Simulation summary

We ran RPBE//rev-vdW-DF2 on CH3N(CH3)CH2C(CH3)O adsorbed on Al-terminated NiAl(100) (remark: the same calculation in rev-vdW-DF2 missed its lab check) and found that its adsorption energy (negative if bound) is -1.82 eV and its formation energy (against CH4(g), H2O(g), NH3(g) and H2(g)) is 4.55 eV.
We ran PBEsol on HSE06 geometries on a Zr_Si-Zr_Si pair in alpha-quartz SiO2 (charge -1, spin 1/2, about C1 symmetry, nucleus: Zr with 4 O at 1.97 to 1.99 Å, part of the defect and with the most spin) (remark: hardly checked against measurements for such a metal; a lower, rearranged state exists; much of the isotropic part may be the PAW potential's error; the isotropic part is numerically unsure by about 3 MHz; the orbital term is left out, and may be large; the isotropic part lacks core polarization) and found that its isotropic ⁹¹Zr hyperfine coupling a is -198 MHz.
We ran PBEsol on HSE06 geometries on Ta on Hf's site next to Zr on Hf's site in monoclinic HfO2 in P21/c (charge -1, spin 1, about C1 symmetry, nucleus: Zr with 7 O at 2.06 to 2.29 Å, part of the defect, 3.33 Å from the atom with the most spin) (remark: hardly checked against measurements for such a metal; the isotropic part is numerically unsure by about 3 MHz; the isotropic part lacks core polarization) and found that its isotropic ⁹¹Zr hyperfine coupling a is 5.00 MHz.
When a Cd_Ga-Mn_Ga pair in wurtzite GaN (lowest formation energy configuration for each q) is calculated with HSE06 hybrid DFT (remark: not checked against measurements), the lowest principal value of the elastic dipole (positive if it expands the crystal) (charge 0) is 6.6 eV, the middle principal value of the elastic dipole (positive if it expands the crystal) (charge 0) is 7.8 eV and the highest principal value of the elastic dipole (positive if it expands the crystal) (charge 0) is 13.4 eV.
When the etch step *ZnF + *O + HF(g) + H2O(g) → *ZnF-F + *O-H + H2O(g), where F is shared with Zn and Zn (HF splitting its H-F bond over ZnF and O, with H2O as the proton's relay) on wurtzite-phase ZnO(10-10) after fluorination, at 11.9 F per nm² (initial Zn coordination: O at 1.88, O at 1.93, O at 1.99, F at 2.05 Å, lateral cell area 1.34 nm²) is calculated with RPBE//r2SCAN+rVV10 (remark: not checked against measurements; no saddle was found; the barrier from the intact adsorbed state is unknown; the surface is metastable, as it has a lower form), the overall barrier (largest rise from any state to a later one, desorption included) is 0.45 eV.
We ran r2SCAN meta-GGA on an Au_Si-Na_i pair in c-Si (total magnetic moment 0 μB for q = 0 and 1 μB for q = -1, metastable configuration at q = 0) (remark: the spin is unsure; a lower electronic state was found; such energies were too low in their lab check) and found that its vertical emission energy if radiative (electron capture at charge 0) is 0.15 eV, its vertical photoionization energy (electron release from charge -1) is 0.33 eV, its vertical emission energy if radiative (hole capture at charge -1) is 0.44 eV and its vertical photoionization energy (hole release from charge 0) is 0.63 eV.
When the band of the symmetric Mo-N stretch of NH bonded to two Mo and N (mixed with the skeletal bend at NH bonded to two Mo and N; one mode per cell) at the reacting site after the step N2H4 → NHNH2* + H* (N2H4 dissociates at a bond to H) on half a monolayer of O in threefold-hollow sites on Mo(110), 2×1 (simulation cell of 1.1 nm²) is calculated with rev-vdW-DF2 (remark: such values missed their lab check in r2SCAN+rVV10; the product may have lower forms), the harmonic wavenumber is 522 cm-1.
When a C atom (in C3H9Si; bonded to 3 H and Si; C-Si 1.88 Å) of reacted SiMe3Cl (split into C3H9Si (on O) and Cl (on Ti)) on bare rutile TiO2(110) (coverage 0.87 per nm²) is calculated with HSE06 ΔSCF on r2SCAN+rVV10 geometries (remark: its lab check passed, but had no case like this; other products may be lower), the core-level C 1s binding energy (from the vacuum level of the adsorbate-free surface, calibrated to one measured line) is 289.60 eV.
When a Mg monomer on Ir(111) is calculated with transition-state theory on PBEsol with r2SCAN+rVV10's prefactor (remark: the same calculation in r2SCAN+rVV10 missed its lab check on barriers), the rate per path of hopping in the easiest direction (25 °C) is 3.2e+10 s⁻¹ and the rate per path of hopping in the easiest direction (100 °C) is 8.1e+10 s⁻¹.
When H interstitial near the amorphous La2O3/amorphous HfO2 interface (within amorphous La2O3, 6.3 Å off interface 2, attached to 1 O in charge state q = +1, to 4 La in charge state q = -1) is calculated with r2SCAN meta-GGA (remark: one site in one model; its depth differs with its charge; the same calculation in HSE06 missed its lab check), the transition level above valence band of amorphous La2O3 (+1/-1) is 2.39 eV.
We ran r2SCAN meta-GGA on grain-boundary V in fcc Cu, S11 (113)[1-10] symmetric tilt boundary (solute coverage of one atom per 0.85 nm²) (remark: only its sign was checked against measurements) and found that its Rice-Wang change in the work of separation per solute atom (negative if embrittling) (solute at its most stable site on either fracture surface) is 0.01 eV and its change in the work of separation per area (solute at its most stable site on either fracture surface) is 0.00 J/m².
When a C atom (bonded to 2 H, N and C; one of 6 alike) of intact adsorbed Ta(NtBu)(NEt2)3 on bare C54-TiSi2(001) (coverage 0.64 per nm²) is calculated with r2SCAN on r2SCAN+rVV10 geometries (remark: the thin slab distorts; the surface is metastable, as it has a lower form; partly dissociated, with a bond stretched by over 18%; at best metastable, as a reacted form is lower; a bond of the surface opens), the Bader charge of C (ground state) is 0.34 e, the Bader charge of C (with the core hole, counting its charge) is -0.76 e, the adsorbate's gain of Bader electrons with the core hole (which overstates the charge transfer) is 0.55 and the range of the initial-state C 1s shifts over the like atoms (highest less lowest) is 0.24 eV.